Compound	Symmetry	System	Theory	Remark	Density of states within about 0.4 eV of the Fermi level [states/eV per atom]	Spin polarisation near the Fermi level [%]	Net spin moment of the cell [μB]	Largest spin moment on one atom [μB]
cubic cobalt gallium boride (Co21Ga2B6)	Fm-3m	Ir atom occupying a Co lattice site (next to 2 B), 1-in-21 replacement	hybrid DFT (HSE06)	doubtful: the cell isn't fully relaxed	0.217	-6.57	35.26	2.085